[r²SCAN] orthorhombic antiperovskite Ba3GeO, applied [001]–[100] shear of +1.2%: ΔE vs. the undeformed cell = 0.321 meV per atom, τ_shear = 0.272 GPa
[r2SCAN+rVV10] HfCuGeSi in P4/nmm (remark: doubtful: it includes the strain energy of another functional's geometry): ΔEf = -0.46 eV atom⁻¹
[LDA] HfZr2S5Te in P1, P1 order with 56% unlike pairs (remark: doubtful: it includes the strain energy of another functional's geometry): relative energy taking the P1 atomic ordering with 67% unlike-species pairs as zero = 0.324 meV per atom
[r²SCAN] Ca2LaPt2PdGa3 in Amm2, at a pressure of 6 GPa (remark: doubtful: the k-mesh, or the interpolation on it, may be too coarse): length of lattice vector a = 4.064 Å, b = 12.19 Å, unit-cell parameter c = 6.999 Å